Simulation summary

When Na8SnSi6O18 [R-3m] is calculated with r2SCAN meta-GGA, the mean Bader basin volume (Na) is 8.2 Å³, the mean Bader basin volume (Sn) is 9.7 Å³, the mean Bader basin volume (Si) is 2.8 Å³ and the mean Bader basin volume (O) is 16.8 Å³. When LuCuB5O10 [Ibam] is calculated with r2SCAN+U, the mean Bader basin volume (Lu) is 11.5 Å³, the mean Bader basin volume (Cu) is 9.3 Å³, the mean Bader basin volume (B) is 1.4 Å³ and the mean Bader basin volume (O) is 13.7 Å³. When NiTaHfP [P21/m] is calculated with r2SCAN meta-GGA, the mean Bader basin volume (Hf) is 13.6 Å³, the mean Bader basin volume (Ta) is 15.1 Å³, the mean Bader basin volume (Ni) is 14.2 Å³ and the mean Bader basin volume (P) is 17.5 Å³. When Zn2Pd3Li3 [R3m] is calculated with r2SCAN meta-GGA, the mean Bader basin volume (Li) is 3.3 Å³, the mean Bader basin volume (Pd) is 22.6 Å³ and the mean Bader basin volume (Zn) is 15.5 Å³. We ran r2SCAN meta-GGA on ordered Ba0.5Sr0.5Ge2 [Immm] and found that its mean Bader basin volume (Ba) is 28.1 Å³, its mean Bader basin volume (Sr) is 20.7 Å³ and its mean Bader basin volume (Ge) is 28.5 Å³. We ran r2SCAN meta-GGA on Al7Ti6 [R-3m] and found that its mean Bader basin volume (Ti) is 14.0 Å³ and its mean Bader basin volume (Al) is 17.8 Å³. When SnB2F8 [C2/m] is calculated with r2SCAN+rVV10, the mean Bader basin volume (Sn) is 18.5 Å³, the mean Bader basin volume (B) is 1.0 Å³ and the mean Bader basin volume (F) is 13.3 Å³. We ran r2SCAN meta-GGA on Mg4NiAg3 [P4/mmm] and found that its mean Bader basin volume (Mg) is 6.1 Å³, its mean Bader basin volume (Ni) is 25.1 Å³ and its mean Bader basin volume (Ag) is 28.7 Å³. We ran r2SCAN meta-GGA on Ag4Cu2La3 [C2/m] and found that its mean Bader basin volume (La) is 23.4 Å³, its mean Bader basin volume (Cu) is 20.4 Å³ and its mean Bader basin volume (Ag) is 25.2 Å³. We ran r2SCAN meta-GGA on SnZn4Ca5 [P4/mmm] and found that its mean Bader basin volume (Ca) is 15.4 Å³, its mean Bader basin volume (Zn) is 33.2 Å³ and its mean Bader basin volume (Sn) is 41.3 Å³. When Pd5Au6Zn [Immm] is calculated with r2SCAN meta-GGA, the mean Bader basin volume (Pd) is 15.3 Å³, the mean Bader basin volume (Au) is 17.5 Å³ and the mean Bader basin volume (Zn) is 11.2 Å³. We ran r2SCAN meta-GGA on Zn2Hg2OF6 [Fd-3m] and found that its mean Bader basin volume (Hg) is 18.4 Å³, its mean Bader basin volume (Zn) is 8.3 Å³, its mean Bader basin volume (O) is 13.3 Å³ and its mean Bader basin volume (F) is 12.5 Å³.